Computed values

## the aqueous cleavage of the Si-H bond of Si(SiH3)F2-H (a cluster model of silicon) by water, 3 further explicit waters, in pure water, associative path
r2SCAN-D4/SMD//B3LYP-D4 results
remark: this method missed its lab check
Gibbs energy of the reactant complex relative to the separated reactants (25 °C): 17.4 kJ/mol
Gibbs energy of the first transition state relative to the separated reactants (Si-O forms and 2 H transfers, 25 °C): 34.0 kJ/mol
Gibbs energy of the intermediate relative to the separated reactants (adduct, 25 °C): 17.9 kJ/mol
Gibbs energy of the second transition state relative to the separated reactants (Si-H breaks and H transfer, 25 °C): 38.8 kJ/mol
Gibbs energy of the product complex relative to the separated reactants (25 °C): -88.7 kJ/mol

## bare Co(0001) surface, bis(cyclopentadienyl)dihydridomolybdenum adsorbed, 0.84 nm² cell
transition-state theory on r2SCAN+rVV10 results
remark: crowded by its periodic images; the adsorbed molecule has a nearly broken bond
Arrhenius activation energy of molecular desorption (250 °C): 2.13 eV
log10 of the prefactor of molecular desorption in s⁻¹ (250 °C): 17.8
log10 of the rate constant of molecular desorption in s⁻¹ (150 °C): -7.6
log10 of the rate constant of molecular desorption in s⁻¹ (250 °C): -2.7
log10 of the rate constant of molecular desorption in s⁻¹ (350 °C): 0.6
log10 of the rate constant of molecular desorption in s⁻¹ (450 °C): 2.9

## amorphous indium gallium zinc oxide with an atomic ratio of In:Ga:Zn = 3:1:1, O atom (bonded to 2 In and 1 Zn; 3.41 Å from the defect) at interstitial H (charge +1; as a hydroxyl; nearest metals Ga at 2.5 Å, Zn at 2.6 Å, In at 2.7 Å, In at 2.9 Å and In at 3.1 Å)
HSE06 on r2SCAN geometries results
remark: such values missed their lab check; a learned potential made the glass
quadrupole coupling C_Q of ¹⁷O: 4.87 MHz

## an interstitial O2 molecule in amorphous In-Ga-Zn oxide (In:Ga:Zn = 1:1:4), charge 0, as a triplet O2 molecule, with O bonded to Zn at 2.44 Å, and O bonded to no metal
DFT-r2SCAN results
remark: a learned potential made the glass
O-O bond length: 1.216 Å
highest harmonic wavenumber of the defect's atoms, with the host held: 1470 cm-1
mean Bader charge of that O: -0.10 e

## gaseous Co(iPr-amd), name: (N,N'-diisopropylacetamidinato)cobalt
ωB97M-V//ωB97X-D3(BJ) results
remark: not checked against measurements; a ground state's spin is unsure
adiabatic electron affinity: 0.41 eV
anion vertical detachment energy: 0.53 eV

## Cu in Fm-3m, cubic, interstitial oxygen atom at an extrinsic-type stacking fault lying in the (111) plane
RPBE on r2SCAN geometries results
remark: not checked against measurements
segregation energy (on the lowest site in the fault, negative if bound): -0.137 eV

## hafnon (HfSiO$_4$), silicon vacancy defect (Vac$_{\mathrm{Si}}$), net spin 1 μB at charge -1 and 2 μB at charge -2, in a metastable form at charge -1
DFT-HSE06 results
remark: may be a broken-symmetry spin state; one charge is never the lowest (negative U); the spin is unsure
mass-weighted displacement ΔQ between the charge states (-1/-2): 3.98 amu^½ Å
largest displacement of an atom between the charge states (-1/-2): 0.20 Å

## gas-phase dissociation Co(MeCp)H⁺ (rearranged) → Co(MeCp)⁺ + H
ωB97M-V//ωB97X-D3(BJ) results
remark: not checked against measurements
dissociation energy at 0 K: 2.32 eV

## a free-standing (011) film of 8 cation layers cut from polar orthorhombic (Pca21) ZrO2, polar axis c, 1×2 cell, with 1 × (F⁻ added on the positive face and O replaced by F on the negative face) per 76 Å² cell
r2SCAN+rVV10 results
remark: not checked against measurements; it may have no barrier to the lower form; only metastable
change from the bulk in the spacing between cation layers 7 and 8 (counted from the polarization's positive face): -13.1 %

## rearranged form of amorphous SiO2 with F, one impact of a neutral 25 eV Ar atom, incident along the normal, on a line that passes 0.56 Å from F 1.4 Å below the top and 0.92 Å from Si 2.3 Å below the top, slab at 0 K, depths below the host's highest atom, negative above it
r2SCAN molecular dynamics results
remark: the total energy wasn't well conserved; one trajectory, not a mean; a learned potential made the glass
kinetic energy of the projectile (at 67.3 fs): 2.17 eV
kinetic energy of the projectile (at 164.5 fs): 0.61 eV
kinetic energy of the projectile (at 271 fs): 0.63 eV
kinetic energy of the projectile (at 379.7 fs): 0.61 eV
kinetic energy of the projectile (at 487.6 fs): 0.61 eV

## hydroxylated (-111) surface of monoclinic HfO$_2$ with 2.3 terminal and 2.3 bridging OH groups per nm², C atom (bonded to 2 O and C) of intact adsorbed EtCOOH, coverage 0.76 per nm²
PBEsol ΔSCF on r2SCAN+rVV10 geometries results
remark: not checked against measurements; at best metastable, as a reacted form is lower; less sure, as electrons probably drifted into a level that the hole pulls down
core-level C 1s binding-energy shift (relative to C bonded to 2 O and C in gaseous EtCOOH): -0.89 eV

## Si, chlorine interstitial defect adjacent to sulfur at a substitutional site (Cl$_{\mathrm{i}}$–S$_{\mathrm{Si}}$), charge +1, atom: Cl with 1 Si at 2.05 Å and 1 S at 2.63 Å, part of the defect
r2SCAN ΔSCF results
remark: such values missed their lab check, which had only other elements; one k-point can split like atoms by about 0.3 eV
core-level Cl 2p binding-energy shift (relative to interstitial Cl at charge +1): -1.20 eV
initial-state part of the Cl 2p shift (relative to interstitial Cl at charge +1): -1.35 eV
final-state (screening) part of the Cl 2p shift (relative to interstitial Cl at charge +1): 0.15 eV

## zb-GaN:Mg,Hf with Mg on 12.5% and Hf on 12.5% of cation sites, stress-free, one quasi-random Ga36Mg6Hf6N48 cell
DFT (LDA) results
remark: not checked against measurements
lattice constant a: 4.535 Å

## bare Pd(111) surface, etch step SF6(g) → F (on 1 Pd) + F (on 3 Pd) + SF4 (on 1 Pd), where the SF4 is held only through its F, with no bond from its S to the surface (SF6 breaking its S-F bond), 1.05 nm² cell
r2SCAN+rVV10 results
remark: not checked against measurements; r2SCAN+rVV10's magnetism here may be an artefact
adsorption energy before reaction (negative if bound): -0.33 eV
reaction energy (from the separated reactants to the product): -0.86 eV

## (111)Si/SiO$_2$ structure, O atom (bonded to 2 Si at 1.64 to 1.67 Å with an angle of 139°; 0.6 Å into the amorphous SiO2 from the interface) in a stack
PBEsol ΔSCF on HSE06 geometries results
remark: atoms' shifts narrowly missed their lab check; one small model of the interface
core-level O 1s binding-energy shift (relative to the mean line inside the amorphous SiO2): -1.10 eV
initial-state part of the O 1s shift (relative to the mean line inside the amorphous SiO2): 0.16 eV
final-state (screening) part of the O 1s shift (relative to the mean line inside the amorphous SiO2): -1.26 eV

## Pt$_3$O$_4$ in Pm-3n, cubic
r2SCAN+rVV10//rev-vdW-DF2 results
remark: not checked against measurements; open d shells are described poorly without a U
harmonic enthalpy of formation at 298 K (from solid Pt and O2 gas at 1 bar): -0.568 eV/atom

## ZnGaInO$_4$ in P2/m, monoclinic, zinc vacancy defect adjacent to aluminum incorporated on the zinc sublattice (Vac$_{\mathrm{Zn}}$–Al$_{\mathrm{Zn}}$), Ga and Zn ordered in rows, charge -1, atom: O with 1 Al at 1.82 Å and 2 Ga at 1.93 to 1.94 Å, 1.8 Å from the defect
r2SCAN ΔSCF results
remark: such values missed their lab check
core-level O 1s binding-energy shift (relative to the same site in the perfect crystal): -0.34 eV
core-level O 1s binding-energy shift (relative to the mean over O's sites in the perfect crystal): -0.07 eV
initial-state part of the O 1s shift (relative to the same site in the perfect crystal): -0.61 eV
final-state (screening) part of the O 1s shift (relative to the same site in the perfect crystal): 0.27 eV

## the gas-phase reaction Si(NC4H8)(OMe)3 → Si(OMe)3 + NC4H8, NC4H8: pyrrolidino
a collision-limit estimate on r2SCAN-D4//PBE0-D3(BJ) results
remark: not checked against measurements
log10 of an upper bound on the high-pressure rate constant in s⁻¹ (200 °C): -22.3
log10 of an upper bound on the high-pressure rate constant in s⁻¹ (300 °C): -14.9
log10 of an upper bound on the high-pressure rate constant in s⁻¹ (400 °C): -9.7

## boron on the Si sublattice at the Σ11 (113)[1-10] symmetric tilt grain boundary in fluorite CoSi$_2$, 1.07 solute atoms per nm²
RPBE results
remark: not checked against measurements
segregation energy from the same sort of site in bulk CoSi2 (negative if bound) (most stable site): -1.06 eV

## aqueous cleavage of the Si-Si bond of Si(OH)-Si at a corner of a ten-atom cage cut from silicon and capped with H, as on a (111) face (a cluster model of silicon) by water, 3 further explicit waters, in pure water, an alternative to the lowest path found, direct path with no adduct
ωB97M-V/SMD//B3LYP-D4 results
remark: this method missed its lab check
Gibbs energy barrier at 25 °C (largest rise from the reactants or any minimum reached first): 102.5 kJ/mol

## gaseous RuCl3Br, name: bromotrichlororuthenium
r2SCAN-D4//ωB97X-D3(BJ) results
remark: not checked against measurements; a ground state's spin is unsure
vertical ionization energy: 9.01 eV
adiabatic ionization energy: 9.02 eV
vertical electron affinity: 2.73 eV
adiabatic electron affinity: 3.93 eV

## RuScGe in P-62m, hexagonal, r2SCAN structure
DFT-PBEsol results
product ρλ of resistivity and mean free path (constant mean free path, along a): 483 ×10⁻¹⁶ Ω m²
product ρλ of resistivity and mean free path (constant mean free path, along c): 9.19 ×10⁻¹⁶ Ω m²
product ρλ of resistivity and mean free path (constant mean free path, from the conductivity's mean over directions): 26.5 ×10⁻¹⁶ Ω m²

## amorphous Ga2O3, H atom (nearest O at 0.991 and 1.82 Å; its O has Ga at 1.87 Å (which has 4 O), Ga at 1.96 Å (5 O)) at an O vacancy holding two H (charge +1; as one H on metal and a hydroxyl; the missing O was bonded to 3 Ga; nearest metals Ga at 2.0 Å, Ga at 2.2 Å, Ga at 2.6 Å, Ga at 2.7 Å and Ga at 2.9 Å)
HSE06 on r2SCAN geometries results
remark: not checked against measurements; a learned potential made the glass; this form is never the stable one in HSE06
isotropic ¹H hyperfine coupling: 21.2 MHz
principal ¹H hyperfine value (smallest in size): 18.3 MHz
principal ¹H hyperfine value (middle in size): 19.3 MHz
principal ¹H hyperfine value (largest in size): 26.0 MHz

## bixbyite In$_2$O$_3$, copper incorporated on the indium sublattice (Cu$_{\mathrm{In}}$), S6-symmetric In site, charge +2, no free-carrier scattering, 1e20 defects/cm³
HSE06 (partly with r2SCAN force constants) + T-matrix and Boltzmann transport results
remark: the same calculation in r2SCAN missed its lab check on dopants that give free carriers
mean phonon-defect scattering rate from the mass change alone (0.5 THz): 0.0029 ns⁻¹
mean phonon-defect scattering rate from the mass change alone (1 THz): 0.045 ns⁻¹
mean phonon-defect scattering rate from the mass change alone (1.5 THz): 0.23 ns⁻¹
mean phonon-defect scattering rate from the mass change alone (2 THz): 0.77 ns⁻¹
mean phonon-defect scattering rate from the mass change alone (3 THz): 8.1 ns⁻¹
mean phonon-defect scattering rate from the mass change alone (4 THz): 20 ns⁻¹